Calculated properties

Q: What does ωB97M-V//ωB97X-D3(BJ) give for the gas-phase DEA channel Ir(CO)(PF3) + e⁻ → Ir(PF3)⁻ + CO (remark: not checked against measurements; unsure, as CCSD(T) disagrees; includes a large, rough spin-orbit shift; a ground state's spin is unsure)?
A: The thermodynamic threshold energy at 0 K is 0.97 eV.

Task: estimate the CCSD(T)//ωB97X-D3(BJ) result for the dipolar dissociation (DD) channel e⁻ + CH2Cl → Cl⁻ + [CH2]⁺ + e⁻ (gas phase) (remark: not checked against measurements).
Answer: thermodynamic threshold energy at 0 K 10.81 eV

Q: What does ωB97M-V//ωB97X-D3(BJ) give for the gas-phase dissociative ionization e⁻ + Ta(NtBu)F → Ta(NtBu) + F⁺ + 2 e⁻ (remark: not checked against measurements; spin-contaminated)?
A: The thermodynamic threshold energy at 0 K is 23.57 eV.

Task: estimate the ωB97M-V//ωB97X-D3(BJ) result for dissociative electron ionisation of an isolated W(CO)(NH3) molecule into W(NH3)⁺, neutral CO and 2 outgoing electrons (remark: not checked against measurements).
Answer: thermodynamic threshold energy at 0 K 7.53 eV